{"formula": "ZnAl2O4 spinel", "sg": "Fd-3m", "xc": "LDA", "formation energy [eV per atom]": -2.98, "measured": "formation enthalpy -493.6 kcal/mol (gahnite, 298 K)"}
{"formula": "CsBa", "sg": "C2/m", "case": "+1% uniaxial strain along [010]", "xc": "LDA", "density of states within about 0.2 eV of the Fermi level [states/eV per atom]": 1.446}
{"formula": "β-Si3N4", "sg": "P63/m", "case": "started as P63", "xc": "LDA", "energy relative to the P63/m structure [meV/atom]": 0.00}
{"formula": "NbMo", "sg": "Cmmm", "xc": "PBE", "lattice constant a [Å]": 3.226, "lattice constant b [Å]": 4.594, "lattice constant c [Å]": 4.523, "density [g/cm³]": 9.355, "mean distance to the nearest neighbour [Å]": 2.778}
{"formula": "ScGaAs2", "sg": "P3m1", "case": "at 4 GPa", "xc": "PBE", "computed band gap [eV]": 1.03}
{"formula": "CrZn₃Tl₂Se₄", "sg": "P4̄m2", "case": "on the lattice of CrCo3Tl2Se4", "xc": "rev-vdW-DF2", "magnetic moment [μB per atom]": 0.35}
{"formula": "ordered Al₀.₂₅Ga₀.₇₅P", "sg": "P4̄3m", "xc": "PBE", "computed band gap [eV]": 1.64}
{"formula": "Li₂NbBiO₆", "sg": "R3", "xc": "PBE", "hole mass (harmonic mean over directions) [m_e]": 2.269}
{"formula": "InBNAs", "sg": "R3m", "xc": "WC", "density of states within about 0.2 eV of the Fermi level [states/eV per atom]": 0.031}
{"formula": "Sr2ZrHfO6", "sg": "P4/mmm", "case": "on the lattice of Sr2ZrTiO6", "xc": "PBE", "electron effective mass [electron masses]": 0.49}
{"formula": "zincblende Si₀.₅Ge₀.₅", "xc": "r2SCAN", "Poisson's ratio (Hill average)": 0.205, "Vickers hardness (empirical estimate) [GPa]": 9.532, "longitudinal speed of sound in a polycrystal [km/s]": 6.601, "transverse speed of sound in a polycrystal [km/s]": 4.020, "elastic Debye temperature [K]": 476.1}
{"formula": "VZr", "sg": "Pm3̄m", "xc": "SCAN", "remark": "not the ground state", "magnetic moment [μB per atom]": 1.40}
{"formula": "LaLuSe3", "sg": "C2/m", "xc": "r2SCAN", "remark": "doubtful", "electron effective mass [electron masses]": 0.43}
{"formula": "Li₂InPb", "sg": "P6₃/mmc", "xc": "r2SCAN", "volume [Å³ per atom]": 24.8}
{"formula": "BaO", "sg": "P4/nmm", "xc": "PBEsol", "electron effective mass [electron masses]": 0.41, "measured": "BaO (phase not stated): electron mass 0.59 m_e (600 K, Hall mobility)"}
{"formula": "CrCoCuPb", "sg": "F4̄3m", "xc": "MACE-MPA-0 (machine-learned potential)", "formation energy [eV per atom]": 0.47}